[GGA-PBEsol] Bi2Fe (I4/mcm), spin-parallel state: N(E) within ~0.4 eV of EF = 0.936 states/eV per atom, spin polarisation of the electronic states near the Fermi level = -62.79 %, largest single-site spin moment (m_max) = 2.424 μ_B
[r2SCAN meta-GGA] MoNb3W4 (P4/mmm), ε_[110] = -3%, uniaxial (remark: doubtful: two programs disagree under PBEsol): refractive index at a wavelength of 589 nm = 3.343, Im(ñ) at 589 nm = 3.535
[r2SCAN meta-GGA] Cl6PdSr (R-3) (remark: doubtful: two programs disagree under PBEsol): Poisson's ratio νH in the Hill approximation = 0.330, polycrystalline longitudinal elastic wave velocity vl = 3.486 km/s
[rVV10] CNNbY (P-6m2) (remark: doubtful: it includes the strain energy of another functional's geometry): formation energy per atom = -0.93 eV atom⁻¹